DFT results

Crystal & System & Theory & Computed least direct gap [eV] \\
\hline
Cs2SnI6 double perovskite & on the r2SCAN+rVV10 structure & G₀W₀@r²SCAN & 1.66 \\